Simulation summary

HSE06 + transition-state theory with a kT/h prefactor gives near-interface oxygen vacancy in a-La2O3/a-HfO2 (1.3 Å into the amorphous HfO2 from interface 1, total charge +1, reaction: H in the O vacancy → the vacancy + H on a nearby anion) (remark: one path at one site in one model; the products have a lower arrangement; not checked against measurements) a log10 of the zero-point-corrected reverse rate per second (at 125 °C) of 7.7 and a log10 of the zero-point-corrected reverse rate per second (at 400 °C) of 10.1. HISS + transition-state theory with a kT/h prefactor predicts that near-interfacial oxygen vacancy in the Al2O3/Si(001) system (0.5 Å into the amorphous Al2O3 from interface 2, the lower (001) face of Si against Al2O3, total charge +1, reaction: H in the O vacancy → the vacancy + H on a nearby anion) (remark: one path at one site in one model; the products have a lower arrangement; not checked against measurements) has a log10 of the zero-point-corrected reverse rate per second (at 125 °C) of -8.7 and a log10 of the zero-point-corrected reverse rate per second (at 400 °C) of 0.4. HSE06 + transition-state theory with a kT/h prefactor predicts that near-interfacial oxygen vacancy in the GeO2/Ge(001) system (0.6 Å into the amorphous GeO2 from interface 1, total charge 0, reaction: among the atoms of Ge-Ge + NH3, a step that breaks N-H and forms Ge-H) (remark: one path at one site in one model; a more direct path may be much lower; an end point may not be fully relaxed; not checked against measurements) has a log10 of the zero-point-corrected reverse rate per second (at 125 °C) of 9.6 and a log10 of the zero-point-corrected reverse rate per second (at 400 °C) of 11.2. HSE06 + transition-state theory with a kT/h prefactor gives an O vacancy near the SiO2/Si0.75Ge0.25(001) interface, Si0.75Ge0.25 coherently strained to Si (5.7 Å into the amorphous SiO2 from interface 1, total charge 0, reaction: Si-Si + a free H atom → Si• + H-Si, or a bridge of H) (remark: one path at one site in one model; may include a change elsewhere in the stack; not checked against measurements) a log10 of the zero-point-corrected reverse rate per second (at 125 °C) of -7.1 and a log10 of the zero-point-corrected reverse rate per second (at 400 °C) of 1.3. HISS + transition-state theory with a kT/h prefactor predicts that an N vacancy near the interface of pseudomorphic Al0.25Ga0.75N on GaN(0001) (6.2 Å into the GaN from interface 2, the N face, (000-1), of GaN against Al0.25Ga0.75N, total charge +1, reaction: the N vacancy + H2 → 2 H on its cations) (remark: one path at one site in one model; not checked against measurements) has a log10 of the zero-point-corrected reverse rate per second (at 125 °C) of -14.0 and a log10 of the zero-point-corrected reverse rate per second (at 400 °C) of -2.8. HISS + transition-state theory with a kT/h prefactor gives a vacant O site near the interface of the HfO2/SiO2 stack on the (110) face of Si (0.5 Å into the amorphous SiO2 from interface 1, the upper (110) face of Si against SiO2, total charge +1, reaction: among the atoms of Si-H-Si, a step that breaks Si-H and forms Si-Si and O-H) (remark: one path at one site in one model; a more direct path may be much lower; more than one step, with one saddle converged; the products have a lower arrangement; not checked against measurements) a log10 of the zero-point-corrected reverse rate per second (at 125 °C) of -3.0 and a log10 of the zero-point-corrected reverse rate per second (at 400 °C) of 3.7. r2SCAN+rVV10 + transition-state theory with a kT/h prefactor predicts that a Si dangling bond (backed by one Ge, one O and one Si) near the interface of SiO2 on Si0.5Ge0.5(001) strained to Si (0.7 Å into the Si0.5Ge0.5 from interface 2, total charge 0, reaction: Si• + H2O → Si-OH + H) (remark: one path at one site in one model; the released atom ends up bonded, not free; the bonds that change differ from those named; only one step of a longer route, starting from an intermediate; not checked against measurements) has a log10 of the zero-point-corrected reverse rate per second (at 125 °C) of 3.5 and a log10 of the zero-point-corrected reverse rate per second (at 400 °C) of 7.5. LC-ωPBE + transition-state theory with a kT/h prefactor predicts that near-interface V_O, SiO2 on the polar faces of GaN (6.1 Å into the amorphous SiO2 from interface 1, the Ga face, (0001), of GaN against SiO2, total charge 0, reaction: Si-Si + a free H atom → Si• + H-Si, or a bridge of H) (remark: one path at one site in one model; not checked against measurements) has a log10 of the zero-point-corrected reverse rate per second (at 125 °C) of -11.5 and a log10 of the zero-point-corrected reverse rate per second (at 400 °C) of -1.3. HSE06 + transition-state theory with a kT/h prefactor gives a regular Al-O bond near the interface of Al2SiO5 on GaN(0001) (1.1 Å into the amorphous Al2SiO5 from interface 2, the N face, (000-1), of GaN against Al2SiO5, total charge 0, reaction: Al-O + H2 → Al-H + H-O) (remark: one path at one site in one model; the bonds that change differ from those named; the products have a lower arrangement; not checked against measurements) a log10 of the zero-point-corrected reverse rate per second (at 125 °C) of 5.6 and a log10 of the zero-point-corrected reverse rate per second (at 400 °C) of 8.8. r2SCAN+rVV10 + transition-state theory with a kT/h prefactor gives near-interface oxygen vacancy in a-Al2O3/a-SiO2 (6.1 Å into the amorphous SiO2 from interface 1, total charge 0, reaction: among the atoms of Si-Si + HF, a step that breaks F-H and forms Si-H and Si-F) (remark: one path at one site in one model; a more direct path may be much lower; may include a change elsewhere in the stack; not checked against measurements) a log10 of the zero-point-corrected reverse rate per second (at 125 °C) of -40.4 and a log10 of the zero-point-corrected reverse rate per second (at 400 °C) of -18.4. HISS + transition-state theory with a kT/h prefactor predicts that trivalent Si center back-bonded to two Si atoms and one O atom near the Si(001)/SiO2 interface (1.2 Å into the Si from interface 1, total charge 0, reaction: Si-H + HCl → Si-Cl + H2) (remark: one path at one site in one model; not checked against measurements) has a log10 of the zero-point-corrected reverse rate per second (at 125 °C) of -17.8 and a log10 of the zero-point-corrected reverse rate per second (at 400 °C) of -5.0. RPBE + transition-state theory with a kT/h prefactor predicts that a Ga dangling bond with two Sb and one O back-bond near the Al2O3/Ga-terminated GaSb(001) interface (0.2 Å into the GaSb from interface 1, the upper cation-terminated (001) face of GaSb against Al2O3, total charge 0, reaction: Ga• + H2O → Ga-OH + H) (remark: one path at one site in one model; more than one step, with one saddle converged; the released atom ends up bonded, not free; the products have a lower arrangement; not checked against measurements) has a log10 of the zero-point-corrected reverse rate per second (at 125 °C) of 6.1 and a log10 of the zero-point-corrected reverse rate per second (at 400 °C) of 9.1.